At the PBEsol+DMFT level, the Zr3Ti2N5 (001) surface [I4/mmm] (11.1 Å thick film) shows a largest lasting moment of a d shell in the paramagnet of 0.163 μB, a largest instantaneous moment of a d shell of 1.468 μB and a mass enhancement of the quasiparticles of 1.178. At the rev-vdW-DF2 level, TiWN2 [P3m1] shows a density of states within about 0.4 eV of the Fermi level of 0.577 states/eV per atom.